Simulation summary

Cu2BS3 (Cc), (110) surface, ending in Cu over S and Cu and, on the other side, ending in CuS over CuS and S
functional: r²SCAN
mean E_surf: 0.63 J/m2
directionally averaged mean tensile surface stress f: 0.3 N/m

Bi2InMg9(001) (P4/mmm, No. 123), 2 Mg termination above MgIn and, on the other side, MgBi termination above 2 Mg
functional: r²SCAN
mean E_surf: 0.53 J/m2
directionally averaged mean tensile surface stress f: 1.2 N/m